Calculated properties

[r²SCAN] Y₂NiPt₂ (space group Immm, no. 71): optical reflectivity R at 450 nm = 51 %, optical reflectivity R at 550 nm = 55 %, optical reflectivity R at 633 nm = 58 %, optical reflectivity R at 650 nm = 58 %